Simulation summary

| Crystal | Case | Theory | Remark | Core-level Mg 2p3/2 binding-energy shift (relative to the substrate's own line) [eV] | Initial-state part of the Mg 2p3/2 shift (relative to the substrate's own line) [eV] | Final-state (screening) part of the Mg 2p3/2 shift (relative to the substrate's own line) [eV] |
|---|---|---|---|---|---|---|
| clean MgO(100) | surface Mg atom (bonded to 5 O, and to F of the adsorbate; level with the adsorbate-free surface's top heavy atom) beside intact adsorbed XeF2, coverage 0.71 per nm² | r²SCAN ΔSCF on r²SCAN+rVV10 geometries | its lab check passed, but had no case like this; at best metastable, as a reacted form is lower | 0.54 | 0.34 | 0.20 |